According to DFT (r2SCAN), Sc4ZrNb3Al6 (P6mm) has a bulk modulus B of 110 GPa.
At the DFT (r2SCAN) level, the (061) face of Pd3Pb3Bi4 (Cmcm) shows a work function Φ of 4.01 eV.
According to r2SCAN+rVV10, K2AlBrCl4 (Pbcm) has a calculated Eg of 4.27 eV.
At the DFT (r2SCAN) level, ZrNbFe3Rh (R3m) shows an elastic shear modulus of 78 GPa and a modulus of elasticity of 202 GPa.
At the DFT (r2SCAN) level, the (105) face of MoReB2 (I41md) shows an E_surf of 2.34 J/m².
According to DFT (r2SCAN), Ni9Te8 (P-6m2) has a ΔEf of -0.08 eV atom⁻¹.
At the r2SCAN+rVV10 level, Ba3Ge4 (P-4m2) shows a bulk modulus B of 33 GPa.
At the DFT (r2SCAN) level, Li8Ti16B40H2Cl (R-3m) shows a net magnetic moment μ of 0.00 μ_B/atom.